Q: What does r²SCAN give for the complex formed by H in an interstitial position and the O self-interstitial in ferroelectric orthorhombic hafnium oxide (charge +1, at a 3-fold site of O, C1 symmetry, local vibrational mode: the highest of 4, mainly a stretch of O-H) (remark: the structure may be metastable in r2SCAN)?
A: The fraction of the mode's kinetic energy localized on the defect's H atom is 0.94 and the fraction of the mode's kinetic energy on one O atom 0.97 Å from the defect H atom is 0.06.